Calculated properties

Within RPBE//rev-vdW-DF2, the reaction Al(acac)(CH3)2* → Al(acac)(CH3)* + CH3* on Al-terminated θ-CuAl2(001) (acac: acetylacetonate) is found to have an activation barrier relative to the adsorbed reactant of 0.63 eV and a transition-state level on the energy profile, with the gas-phase reactant as zero of 0.39 eV.